Computed values

InAsSe$_{3}$S (space group P1, no. 1)
functional: r2SCAN + spin-orbit coupling
hole-band spin splitting: 19 meV
valence-band linear Rashba/Dresselhaus spin-splitting coefficient: 0.33 eV Å
spin-orbit-induced spin splitting in the conduction band: 0.00 meV
conduction-band spin-splitting constant α: 0.08 eV Å

Ag$_{2}$CdSiTe$_{3}$Se (space group Cm, no. 8)
functional: r2SCAN + spin-orbit coupling
hole-band spin splitting: 40 meV
valence-band linear Rashba/Dresselhaus spin-splitting coefficient: 0.76 eV Å
spin-orbit-induced spin splitting in the conduction band: 8 meV
conduction-band spin-splitting constant α: 0.57 eV Å

BaGeSi$_{3}$O$_{9}$ (space group P$\bar{6}$c2, no. 188)
functional: r2SCAN + spin-orbit coupling
hole-band spin splitting: 0.00 meV
spin-orbit-induced spin splitting in the conduction band: 0.00 meV

CrO$_{2}$Cl$_{2}$ (space group P2$_{1}$, no. 4)
functional: r2SCAN + spin-orbit coupling
hole-band spin splitting: 4 meV
valence-band linear Rashba/Dresselhaus spin-splitting coefficient: 0.08 eV Å
spin-orbit-induced spin splitting in the conduction band: 0.00 meV

CaCeAs$_{2}$ (space group R$\bar{3}$m, no. 166)
functional: r2SCAN + spin-orbit coupling
hole-band spin splitting: 0.00 meV
valence-band linear Rashba/Dresselhaus spin-splitting coefficient: 0.00 eV Å
spin-orbit-induced spin splitting in the conduction band: 0.00 meV
conduction-band spin-splitting constant α: 0.00 eV Å

zirconium trichloride (ZrCl$_{3}$) (space group C2/m, no. 12)
functional: r2SCAN + spin-orbit coupling
hole-band spin splitting: 0.00 meV
valence-band linear Rashba/Dresselhaus spin-splitting coefficient: 0.00 eV Å
spin-orbit-induced spin splitting in the conduction band: 0.00 meV
conduction-band spin-splitting constant α: 0.00 eV Å

aluminum monoxycarbide (Al$_{2}$CO) (space group Pna2$_{1}$, no. 33)
functional: r2SCAN + spin-orbit coupling
hole-band spin splitting: 0.00 meV
spin-orbit-induced spin splitting in the conduction band: 0.00 meV

Ca$_{3}$BiP (space group R$\bar{3}$c, no. 167)
functional: r2SCAN + spin-orbit coupling
hole-band spin splitting: 0.00 meV
valence-band linear Rashba/Dresselhaus spin-splitting coefficient: 0.00 eV Å
spin-orbit-induced spin splitting in the conduction band: 0.00 meV
conduction-band spin-splitting constant α: 0.00 eV Å

LiGeVO$_{5}$ (space group P2$_{1}$/m, no. 11)
functional: r2SCAN + spin-orbit coupling
hole-band spin splitting: 0.00 meV
valence-band linear Rashba/Dresselhaus spin-splitting coefficient: 0.00 eV Å
spin-orbit-induced spin splitting in the conduction band: 0.00 meV
conduction-band spin-splitting constant α: 0.00 eV Å

sodium pentafluorotellurate(IV) (NaTeF$_{5}$) (space group Pnma, no. 62)
functional: r2SCAN + spin-orbit coupling
hole-band spin splitting: 0.00 meV
valence-band linear Rashba/Dresselhaus spin-splitting coefficient: 0.00 eV Å
spin-orbit-induced spin splitting in the conduction band: 0.00 meV
conduction-band spin-splitting constant α: 0.00 eV Å

BaAsF$_{5}$ (space group P$\bar{1}$, no. 2)
functional: r2SCAN + spin-orbit coupling
hole-band spin splitting: 0.00 meV
valence-band linear Rashba/Dresselhaus spin-splitting coefficient: 0.00 eV Å
spin-orbit-induced spin splitting in the conduction band: 0.00 meV
conduction-band spin-splitting constant α: 0.00 eV Å

Zn$_{2}$InO$_{2}$(PO$_{4}$) (space group C2/c, no. 15)
functional: r2SCAN + spin-orbit coupling
hole-band spin splitting: 0.00 meV
valence-band linear Rashba/Dresselhaus spin-splitting coefficient: 0.00 eV Å
spin-orbit-induced spin splitting in the conduction band: 0.00 meV
conduction-band spin-splitting constant α: 0.00 eV Å

GeSbSe (space group Pnna)
functional: r2SCAN + spin-orbit coupling
hole-band spin splitting: 0.00 meV
valence-band linear Rashba/Dresselhaus spin-splitting coefficient: 0.00 eV Å
spin-orbit-induced spin splitting in the conduction band: 0.00 meV
conduction-band spin-splitting constant α: 0.00 eV Å

Ca$_{4}$N$_{2}$S (space group Cmcm, no. 63)
functional: r2SCAN + spin-orbit coupling
hole-band spin splitting: 0.00 meV
valence-band linear Rashba/Dresselhaus spin-splitting coefficient: 0.00 eV Å
spin-orbit-induced spin splitting in the conduction band: 0.00 meV
conduction-band spin-splitting constant α: 0.00 eV Å

K$_{2}$PbBe$_{2}$F$_{8}$ (space group R$\bar{3}$m, no. 166)
functional: r2SCAN + spin-orbit coupling
hole-band spin splitting: 0.00 meV
valence-band linear Rashba/Dresselhaus spin-splitting coefficient: 0.00 eV Å
spin-orbit-induced spin splitting in the conduction band: 0.00 meV
conduction-band spin-splitting constant α: 0.00 eV Å

C$_{14}$H$_{32}$CaN$_{10}$O$_{16}$ (space group P$\bar{1}$, no. 2)
functional: r2SCAN + spin-orbit coupling
hole-band spin splitting: 0.00 meV
valence-band linear Rashba/Dresselhaus spin-splitting coefficient: 0.00 eV Å
spin-orbit-induced spin splitting in the conduction band: 0.00 meV
conduction-band spin-splitting constant α: 0.00 eV Å